Calculated properties

r2SCAN ΔSCF on r2SCAN+rVV10 geometries run on bare rutile TiO2(110), surface Ti atom (bonded to 5 O, and to O of the adsorbate; 1.2 Å below the adsorbate-free surface's top heavy atom; one of 2 alike) beside reacted acetylacetone (enol) (split into C5H7O2 (on Ti) and H (on O)), coverage 0.87 per nm² (remark: other products may be lower; less sure for a transition metal in a compound) finished: initial-state contribution to the Ti 2p3/2 core-level shift relative to the substrate peak = 0.25 eV
DFT-r2SCAN run on MgZnO2 (Pmc21) with Nb on 6.25% of the Mg sites (1.3×10²¹ cm⁻³), ordered alloy, periodic array of neutral dopants, at the undoped r2SCAN lattice, no spin-orbit coupling (remark: not checked against measurements; one dopant per cell can't show mixed charge states) finished: number of conduction-band electrons per donor = 1
PBEsol on rescaled r2SCAN geometries run on Mo (#229), Si-F complex (substitutional Si and off-center substitutional F on two Mo sites), supercell with 108 lattice sites (remark: not checked against measurements; may include binding to the vacancy beside F; only an order of magnitude, with no vibrational entropy) finished: base-10 logarithm of the mass-action constant for pair formation at 100 °C (dilute solution, concentrations per host atom) = 5.0, base-10 logarithm of the mass-action constant for pair formation at 400 °C (dilute solution, concentrations per host atom) = 3.1
DFT-HSE06 run on HfO₂ (#29), V(O)-Zr(Hf), charge +1, spin 1/2, on the O site with 3 Hf at a mean 2.10 Å, about C1 symmetry, nucleus: Hf with 6 O at 2.03 to 2.18 Å, 3.88 Å from the atom with the most spin (remark: the electron may be partly the host's own) finished: spin-up minus spin-down electron count in the atom's Voronoi cell = 0.181 electrons, Ns↑ − Ns↓ in the atom's PAW sphere = 0.003 electrons, p-orbital spin population in the atom's PAW sphere = 0.005 electrons, Nd↑ − Nd↓ in the atom's PAW sphere = 0.069 electrons
DFT-r2SCAN run on pristine Si(100) in the p(2×2) asymmetric-dimer structure, one impact of a neutral 25 eV Ar atom, incident at 30° from the normal, on a line that passes 0.69 Å from Si at the top and 1.27 Å from Si 1.4 Å below the top, slab at 0 K (remark: not checked against measurements; not converged with the k-mesh; one trajectory, not a mean) finished: permanent energy change of the relaxed substrate and any sputtered or scattered species at rest, referenced to the unbombarded substrate and free projectile = 3.10 eV
DFT-PBEsol run on CoSi₂ (#225), Zn randomly substituted for Co, 17% of Co sites, equivalent to 5.8 per 100 total lattice sites finished: typical nearest-neighbour Zn–Zn separation = 3.80 Å, typical dNN(Zn→Co) = 3.77 Å, typical dNN(Zn→Si) = 2.40 Å, typical nearest-neighbour Co–Co separation = 3.78 Å, typical dNN(Co→Si) = 2.26 Å, typical nearest-neighbour Si–Si separation = 2.59 Å
DFT-r2SCAN run on amorphous gallium-zinc oxide (2:1 Ga:Zn), Ga atom (bonded to 4 O; 3.60 Å from the defect) at an O vacancy holding one H (charge -1; as H on metal; the missing O was bonded to 3 Ga; nearest metals Ga at 1.5 Å, Ga at 1.7 Å, Ga at 2.1 Å, Zn at 3.6 Å and Ga at 3.6 Å) (remark: not checked against measurements; a learned potential made the glass; metals trap two of the electrons; without the cell's charged background, about 0.2 eV higher per unit of positive charge; with the core hole its sign may differ) finished: initial-state Ga 1s core-level binding energy shift relative to the Ga average in the defect-free film = -0.14 eV, Ga 1s BE shift (initial state only, same atom, defective minus pristine) = -0.09 eV
r2SCAN+rVV10 run on 2H-WSe₂ (#194), Moᵢ defect (remark: the spin is unsure; a lower state may be missing) finished: unpaired electron number in the q = +3 state = 3, unpaired electron number in the q = +2 state = 4, unpaired electron number in the q = 0 state = 4, unpaired electron number in the q = -1 state = 3
DFT-HSE06 run on silicon dangling bond back-bonded to three silicon atoms near the interface of HfO₂ with Si(001), 0.7 Å into the Si from interface 2, the lower (001) face of Si against HfO2, total charge 0, reaction: Si-H → H in one of that atom's back bonds (remark: one path at one site in one model; the products have a lower arrangement; this method missed its lab check) finished: activation energy for the reverse reaction, Ea,r = 0.04 eV, energy of reaction (final minus initial state) = 1.25 eV
ωB97M-V/SMD//B3LYP-D4 run on aqueous cleavage of the Si-O bond of Si(OSi(OH)3)F2-OSi(OH)3 (a cluster model of SiO2) by water (helped by H3PO4), microsolvated by 3 extra waters, 1 mol/L etchant, associative route (remark: this method missed its lab check; in ωB97M-V/SMD it lies below a neighboring minimum, so is no barrier from that side) finished: relative Gibbs energy of the third transition state (hydrogen transfer, 25 °C, separated reactants = 0) = 36.6 kJ mol⁻¹
ωB97M-V//ωB97X-D3(BJ) run on gaseous ScCl2(PMe3), name: dichloro(trimethylphosphine)scandium (remark: not checked against measurements) finished: electron affinity E(optimized neutral) − E(optimized anion) = 0.43 eV
r2SCAN on r2SCAN+rVV10 geometries run on isolated GaN(0001) slab of 6 cation planes built from the P6_3mc wurtzite phase, adsorption of OH⁻ at the positive polar face and H⁺ at the opposite face, each at an areal density of 3 per 35 Å², 2×2 cell (remark: not checked against measurements; sensitive to the arrangement of H) finished: difference in vacuum energy level, positively poled face minus negatively poled face = 0.88 eV